At the DFT (r2SCAN) level, NiPdSe (No. 62) shows a states at the Fermi level per eV per atom of its element (Ni 3d) of 0.76, a states at the Fermi level per eV per atom of its element (Pd 4d) of 0.36 and a states at the Fermi level per eV per atom of its element (Se 4p) of 0.38.